calcium strontium tin oxide (CaSrSn2O6) (P4/mmm) / r2SCAN / cell length a: 4.045 Å / lattice parameter c: 8.089 Å / mass density: 5.784 g/cc / average nearest-neighbor distance ⟨dNN⟩: 2.185 Å
intermetallic ZrCoBi (F-43m) / LDA / computed min. direct gap: 1.707 eV